Simulation summary

Crystal & Symmetry & System & Theory & Remark & Result \\
\hline
Si4C3Ge & P-43m & Ga substituting for Si, 1 in 32 & r2SCAN+D3(BJ) & - & mean density of states in a window of roughly ±0.4 eV centred on EF 0.125 states/eV per atom \\
In1 N4 Sc3 & P4/mmm & (110) slab, d_slab = 6.8 Å & GGA-PBE & - & mean NN distance 2.214 Å; distance between the top and bottom atomic planes of the slab 4.690 Å; shortest interatomic distance d_min 2.166 Å \\
S7 Se1 Sn4 & P3m1 & 2D slab, 2-layer & PBE+D3 & doubtful & electron affinity (EA) 5.3 eV \\
In1 Li4 Na2 Sb1 & R-3m & - & GGA-PBEsol & - & mean density of states in a window of roughly ±0.2 eV centred on EF 0.330 states/eV per atom \\